PBEsol ΔSCF on r²SCAN+rVV10 geometries predicts that a surface Al atom (bonded to 3 O, and to O of the adsorbate; 0.4 Å above the adsorbate-free surface's top heavy atom) beside reacted hexafluoroacetylacetone (enol) (split into C5HF6O2 (on Al) and H (on O)) on clean α-Al₂O₃(0001) surface (coverage 0.73 per nm²) (remark: its lab check passed, but had no case like this; other products may be lower) has an E_B(Al 2p3/2) − E_B(substrate Al 2p3/2) of 0.82 eV. r²SCAN ΔSCF on r²SCAN+rVV10 geometries predicts that an Al atom (in C4H10Al; bonded to 2 C, and to O of the surface) of reacted AlEt3 (split into C4H10Al (on O) and C2H5 (on Si)) on dried amorphous SiO₂ surface with strained, exposed Si and a free OH density of 1.4 nm⁻² (coverage 0.69 per nm²) (remark: not checked against measurements; one small patch, and a learned potential made the glass; the surface is metastable, as it has a lower form; other products may be lower) has an Al 2p3/2 core-level shift relative to Al bonded to 3 C in gas-phase AlEt3 of 0.48 eV, an initial-state part of the Al 2p3/2 shift (relative to Al bonded to 3 C in gaseous AlEt3) of 1.01 eV and a final-state (screening) part of the Al 2p3/2 shift (relative to Al bonded to 3 C in gaseous AlEt3) of -0.53 eV. r²SCAN ΔSCF on r²SCAN+rVV10 geometries gives a surface Al atom (bonded to 6 Ru and 3 Al, and to C and Co of the adsorbate; 0.1 Å below the adsorbate-free surface's top heavy atom) beside reacted Co(CO)3(NO) (split into C2CoNO3 (on Al and Ru) and CO (on Ru)) on bare RuAl(110) (coverage 1.00 per nm²) (remark: its lab check passed, but had no case like this; other products may be lower) an E_B(Al 2p3/2) − E_B(substrate Al 2p3/2) of 0.40 eV, an initial-state contribution to the Al 2p3/2 core-level shift relative to the substrate peak of 0.52 eV and a final-state (screening) contribution to the Al 2p3/2 binding energy shift from the substrate line of -0.12 eV. RPBE ΔSCF on r²SCAN+rVV10 geometries predicts that an Al atom (in AlCl; bonded to Cl, and to 4 W of the surface) of reacted AlCl3 (split into AlCl (on W) and 2 × Cl (on W)) on bare W(110) slab (coverage 0.88 per nm²) (remark: not checked against measurements; other products may be lower) has a ΔBE(Al 2p3/2) vs. Al bonded to 3 Cl in gas-phase AlCl₃, after adding the work function Φ of the adsorbate-free surface of -5.19 eV. r²SCAN ΔSCF on r²SCAN+rVV10 geometries predicts that a surface Al atom (bonded to 3 N, and to N of the adsorbate; 0.1 Å below the adsorbate-free surface's top heavy atom) beside reacted SiMe3(NMe2) (split into C4H12NSi (on Al and N) and CH3 (on Al)) on clean AlN(101̄0) (coverage 1.08 per nm²) (remark: its lab check passed, but had no case like this; other products may be lower) has an E_B(Al 2p3/2) − E_B(substrate Al 2p3/2) of 0.10 eV, an initial-state contribution to the Al 2p3/2 core-level shift relative to the substrate peak of -0.03 eV and a final-state (screening) contribution to the Al 2p3/2 binding energy shift from the substrate line of 0.13 eV. RPBE ΔSCF on r²SCAN+rVV10 geometries predicts that a surface Al atom (bonded to 6 Ni and 4 Al, and to C of the adsorbate; level with the adsorbate-free surface's top heavy atom) beside intact adsorbed CH2 on clean NiAl(110) (coverage 1.08 per nm²) (remark: its lab check passed, but had no case like this) has an E_B(Al 2p3/2) − E_B(substrate Al 2p3/2) of 0.31 eV. HSE06 ΔSCF on r²SCAN+rVV10 geometries predicts that an Al atom (bonded to 3 I) of gaseous aluminium triiodide (AlI3) (isolated molecule) (remark: its lab check passed, but lacked some of these elements) has an E_B(Al 2p3/2) − E_B(Al 2p3/2 of Al bonded to 3 Cl in gas-phase AlCl₃) of -0.91 eV. PBEsol ΔSCF on r²SCAN+rVV10 geometries gives an Al atom (bonded to O and 2 C, and to N of the surface) of intact adsorbed AlMe2(OiPr) on bare TiN(100) (coverage 0.86 per nm²) (remark: not checked against measurements; the hole is probably overscreened in this small cell) a core-level Al 2p3/2 binding-energy shift (relative to Al bonded to O and 2 C in gaseous AlMe2(OiPr), after adding the adsorbate-free surface's work function) of -2.83 eV. r²SCAN ΔSCF on r²SCAN+rVV10 geometries gives an Al atom (in C4H10Al; bonded to 2 C, and to 2 O of the surface) of the adsorbed product of the step O-H* + AlEt3 → O-AlEt2* + C2H6 on hydroxylated m-HfO₂(1̄11) slab with 2.3 singly coordinated and 2.3 bridge-bonded OH groups per nm² of surface (coverage 0.76 per nm²) (remark: not checked against measurements; the product may have lower forms) an Al 2p3/2 core-level shift relative to Al bonded to 3 C in gas-phase AlEt3 of -1.14 eV, an initial-state part of the Al 2p3/2 shift (relative to Al bonded to 3 C in gaseous AlEt3) of -0.04 eV and a final-state (screening) part of the Al 2p3/2 shift (relative to Al bonded to 3 C in gaseous AlEt3) of -1.10 eV. HSE06 ΔSCF on r²SCAN+rVV10 geometries predicts that an Al atom (bonded to 2 C and Cl, and to Si of the surface) of intact adsorbed AlMe2Cl on pristine p(2×2)-reconstructed Si(100) with buckled dimers (coverage 0.85 per nm²) (remark: not checked against measurements; partly dissociated, with a bond stretched by over 18%; at best metastable, as a reacted form is lower) has an Al 2p3/2 core-electron binding energy shift (ΔCEBE) relative to Al attached to 2 C and Cl in an isolated (CH3)2AlCl molecule of -2.50 eV. r²SCAN ΔSCF on r²SCAN+rVV10 geometries predicts that an Al atom (in C4H10Al; bonded to 2 C, and to O and 2 Ir of the surface) of reacted AlEt3 (split into C4H10Al (on Ir and O) and C2H5 (on O)) on Ir(111), with a quarter layer of O in fcc hollows (2×2) (coverage 0.98 per nm²) (remark: not checked against measurements; other products may be lower) has a core-level Al 2p3/2 binding-energy shift (relative to Al bonded to 3 C in gaseous AlEt3, after adding the adsorbate-free surface's work function) of -0.49 eV, an initial-state part of the Al 2p3/2 shift (relative to Al bonded to 3 C in gaseous AlEt3, after adding the adsorbate-free surface's work function) of 2.04 eV and a final-state (screening) part of the Al 2p3/2 shift (relative to Al bonded to 3 C in gaseous AlEt3, after adding the adsorbate-free surface's work function) of -2.53 eV. HSE06 ΔSCF on r²SCAN+rVV10 geometries gives an Al atom (bonded to 2 C and Cl, and to O of the surface) of intact adsorbed AlMe2Cl on hydroxylated MgO(111) surface with 13.1 bridging OH groups per nm² (coverage 1.09 per nm²) (remark: not checked against measurements) an Al 2p3/2 core-electron binding energy shift (ΔCEBE) relative to Al attached to 2 C and Cl in an isolated (CH3)2AlCl molecule of -4.03 eV. PBEsol ΔSCF on r²SCAN+rVV10 geometries gives an Al atom (in CH3Al; bonded to C, and to 4 Mo of the surface) of reacted AlHMe2 (split into CH3Al (on Mo), H (on Mo) and CH3 (on Mo)) on bare Mo(110) slab (coverage 0.89 per nm²) (remark: not checked against measurements; other products may be lower) a core-level Al 2p3/2 binding-energy shift (relative to Al bonded to H and 2 C in gaseous AlHMe2, after adding the adsorbate-free surface's work function) of -3.02 eV.